First-principles data

Compound; Symmetry; Functional; Formation energy [eV atom⁻¹]
SrZn2Ge2; I4/mmm; r²SCAN; -0.42